Calculated properties

hybrid DFT (HSE06) gives FeCr2S4 (iron chromium sulfide) [C2/m] a calculated least direct gap of 1.93 eV.
hybrid DFT (HSE06) predicts that Cs2InAlF6 [Fm-3m] has a calculated least direct gap of 5.79 eV, a calculated band gap with spin-orbit coupling of 5.47 eV, a density of 4.60 g/cm³ and an energy above competing phases of 45 meV/atom.
hybrid DFT (HSE06) predicts that Cu2MoTe4 [I-43m] has a calculated least direct gap of 0.84 eV and a calculated band gap with spin-orbit coupling of 0.74 eV.
hybrid DFT (HSE06) gives AgSbSiO5 [Pnna] a calculated least direct gap of 3.61 eV and a calculated band gap with spin-orbit coupling of 3.55 eV.